tetragonal Cu₂SrO₂ [I4₁/amd], (100) surface, against: Si by HSE06, as a correction to r2SCAN -> ionisation energy by HSE06 4.41 eV, electron affinity by HSE06 1.22 eV